[WC] Cu2InAlTe4 (I-42m), (100) surface, 12.2 Å film: ionization potential = 4.36 eV
[r²SCAN] ZrAu3 (Pmmn), (100) surface, 4.8 Å film (remark: doubtful): density of states N(E) averaged over approximately EF ± 0.2 eV = 0.613 states/eV per atom
[r2SCAN+D3(BJ)-ATM+SOC] TaPd7 (C2/m, #12), point defect Au_Pd (next to 8 Pd and 4 Ta), 1 out of 28 (remark: doubtful: it includes the strain energy of another functional's geometry): substitution energy E_sub = 0.56 eV
[EAM (force field)] CuAuAg3 (C2/c, #15) (remark: doubtful: the cell and its end members may not have kept one structure): energy of mixing ΔE_mix (reference states: Au2Ag3 and Cu2Ag3, both in space group Immm) = -18.88 meV/atom
[r2SCAN+D3(BJ)] InSbTe2S (Cm): volume = 29.5 A^3/atom
[r²SCAN] β-chromium heminitride (P-31m, #162), (10-10)-oriented surface, 4.1 Å slab: density of states N(E) averaged over approximately EF ± 0.2 eV = 1.172 states/eV per atom
[GGA-PBEsol] Fe4Rh5Zn (P4/mmm, #123), (110)-oriented surface, 6.3 Å slab: surface formation energy = 2.25 J m⁻²
[LDA] ordered Ge0.5SiSn0.5C (P63mc, #186), neutral point defect Vac_Ge, 36 atoms per supercell: density of states N(E) averaged over approximately EF ± 0.4 eV = 0.138 states/eV per atom
[r²SCAN] BiSb3S6 (P21/m, #11), point defect Ge_Sb (site 1 of 3), 1 out of 12: substitution energy E_sub = 0.77 eV
[r²SCAN] elemental iron (Fe) (Fm-3m, #225), (001)-oriented surface, 10.2 Å slab (remark: doubtful): work function = 4.99 eV [measured: Fe (Im-3m): work function 4.4 eV ((001) face, approximate value)]
[GGA-PBEsol] pyrochlore calcium pyrotantalate, point defect Pt_Ta, 1 out of 8: net μ_spin per cell = 1 μB, maximum atom-resolved spin moment = 0.157 μB
[optB86b-vdW] Pt5In, slab model of the (010) surface, parent-cubic {110} orientation, with a thickness of about 8 Å: density of states N(E) averaged over approximately EF ± 0.2 eV = 1.243 states/eV per atom
[r²SCAN] L10 VIr, point defect Fe_Ir, 1 out of 16: density of states N(E) averaged over approximately EF ± 0.4 eV = 1.028 states/eV per atom
[GGA-PBEsol] SrAg3Ga (I4mm), (100) surface, 4.7 Å film: work function = 3.51 eV
[r²SCAN] Ta2Nb2CN3 (P-3m1, #164), (11-20)-oriented surface, 7.7 Å slab: density of states N(E) averaged over approximately EF ± 0.2 eV = 0.453 states/eV per atom
[HSEsol] CaCo5Zn7 (C2, #5), neutral point defect Vac_Co (next to 3 Co and 7 Zn), 26 atoms per supercell: density of states N(E) averaged over approximately EF ± 0.4 eV = 0.265 states/eV per atom, spin polarisation in the vicinity of the Fermi level = 9.05 %, net μ_spin per cell = 14.83 μB, maximum atom-resolved spin moment = 2.090 μB
[HSE] Ca2LaTaO6 (R-3, #148), neutral point defect La_Ca, 30 atoms per supercell: average outward movement of the atoms coordinating the defect site = 0.035 angstrom, largest displacement of a host atom = 0.312 angstrom
[r²SCAN] ordered Ba2Si0.5Ge0.5 (R-3m, #166), (11-20)-oriented surface, 11.1 Å slab: surface formation energy = 0.48 J m⁻²
[r²SCAN] Ca8Zn6CdIn (Cmmm, #65): volume = 25.4 A^3/atom
[HSE] cobalt cyanamide (CoCN2) (P63/mmc, #194): density of states N(E) averaged over approximately EF ± 0.4 eV = 0.252 states/eV per atom
[LDA] Li3AgLu4Te8 (P-3m1) (remark: doubtful: it includes the strain energy of another functional's geometry): formation energy from the elements = -1.12 eV per atom
[HSE] ordered InP0.4As0.6 (I-4m2, #119), (100)-oriented surface, 6.4 Å slab: surface formation energy = 0.63 J m⁻²
[HISS] Ca3Y (P4/nmm, #129): density of states N(E) averaged over approximately EF ± 0.2 eV = 0.970 states/eV per atom
[r²SCAN] NaAlSi (P4/nmm, #129), (100)-oriented surface, 6.2 Å slab: calculated energy band gap = 0.00 eV [measured: bulk NaAlSi (P4/nmm): band gap 0 eV (a metal, no gap)]